Computed values

formula; space group; method; position of the highest-frequency peak in the iridium NQR spectrum [MHz]
AcGa2Ir2Li; P-3m1; r2SCAN; 86.5
Ac2IrLiO6; P21/c; r2SCAN; 243